Computed values

Compound & Space group & Theory & Volume [Å^3/atom] \\
\hline
orthorhombic BaZrTe$_3$ & No. 62 & r2SCAN+rVV10 & 33.5 \\